First-principles data

r2SCAN meta-GGA gives Fe2InB2 (Cmmm, no. 65) (remark: not the ground state) an electronic density of states near the Fermi level (within about 0.2 eV) of 0.268 states/eV per atom, a spin polarization near the Fermi level of -4.40 % and a highest spin moment of any atom of 1.589 μB.
GGA-PBEsol gives Pt3CuAl2 (P3m1) an electronic density of states near the Fermi level (within about 0.2 eV) of 0.482 states/eV per atom.
r2SCAN meta-GGA predicts that BaNiSn3 (I4mm, no. 107) (keeping the SrNiSn3 lattice) has an electronic density of states near the Fermi level (within about 0.2 eV) of 0.335 states/eV per atom, an orientationally averaged unscreened plasma frequency of 4.210 eV, a ħω_p,ab of 4.490 eV, an unscreened plasma frequency along c of 3.584 eV, a directionally averaged resistivity–mean free path product of 19.81 10⁻¹⁶ Ω m² and a bulk resistivity × MFP, basal plane of 17.60 10⁻¹⁶ Ω m².
r2SCAN meta-GGA predicts that Hf2MoCu (P4/mmm) has an electronic density of states near the Fermi level (within about 0.2 eV) of 0.838 states/eV per atom, an average Fermi velocity of 4.194 10⁵ m/s, an orientationally averaged unscreened plasma frequency of 5.121 eV, a ħω_p,ab of 5.205 eV, an unscreened plasma frequency along c of 4.949 eV and a directionally averaged resistivity–mean free path product of 8.913 10⁻¹⁶ Ω m².